Computed values

DFT (PBE) run on hexagonal NbTaN2 (P-6m2, #187), +3.6% uniaxial strain along [1-100] finished: electronic DOS in a window of about ±0.2 eV centered on the Fermi energy = 0.069 states/eV per atom, E(ε) − E(0) = 22.23 meV atom⁻¹, stress along the uniaxial loading direction (positive for tension) = 17.97 GPa
DFT (PBE) run on monoclinic In3Ag5Cu2 (Pm, #6), +3% biaxial strain in the (001) plane, other dimensions held finished: average nearest-neighbor distance ⟨d_NN⟩ = 2.775 Å, distance from silver to the closest atom in its first coordination shell = 2.733 Å, longest center-to-vertex distance in the Ag coordination polyhedron = 3.482 Å
LDA (VWN) run on trigonal ZnMgSe2 (P3m1, #156) finished: directional harmonic mean hole mass ⟨1/m_h*⟩⁻¹ = 0.317 m₀
HSE03 run on tetragonal Th2N2Se (I4/mmm, #139), on the lattice of Th2N2Te finished: calculated E_g (direct) = 2.542 eV
GFN1-xTB (tight binding) run on monoclinic BAl5P6 (Cm, #8) finished: arithmetic mean of the Voigt and Reuss shear moduli = 38.40 GPa, Hill-averaged Young's modulus = 98.99 GPa, Hill-averaged Poisson ratio = 0.289, theoretical Vickers hardness (H_v, empirical model) = 5.799 GPa, v_L (polycrystal) = 7.481 km/s, v_t (polycrystal) = 4.076 km/s
mBJ run on monoclinic Pb2P2S7 (C2, #5), +1% uniaxial strain along [001] finished: directional harmonic mean hole mass ⟨1/m_h*⟩⁻¹ = 1.533 m₀
r2SCAN meta-GGA run on triclinic VCrOF5 (P1, #1) finished: calculated E_g sampled on the k-grid (possibly larger than the full-zone gap, set to 0 when less than 0.1 eV) = 1.27 eV
DFT (PBEsol) run on hexagonal SiGe (P63mc, #186), -4.5% biaxial strain in the (0001) plane, other dimensions held finished: average nearest-neighbor distance ⟨d_NN⟩ = 2.326 Å, distance from silicon to the closest atom in its first coordination shell = 2.300 Å, longest center-to-vertex distance in the Si coordination polyhedron = 2.368 Å